* As16S17 (P1): diffusion Monte Carlo on cohesion (with LDA's fixed nodes) DMC cohesive energy 2.97 eV atom⁻¹
* Ba2ScSbO6 (Fm-3m): diffusion Monte Carlo on cohesion (with LDA's fixed nodes) DMC cohesive energy 5.65 eV atom⁻¹
* orthorhombic SiSe2 (#72): diffusion Monte Carlo on cohesion (with LDA's fixed nodes) DMC cohesive energy 3.79 eV atom⁻¹; vs experimental value: SiSe2 (phase not stated): cohesive energy = 3.61 eV per atom (heats of formation)
* LiSbTeO6 (#163): diffusion Monte Carlo on cohesion (with LDA's fixed nodes) DMC cohesive energy 3.95 eV atom⁻¹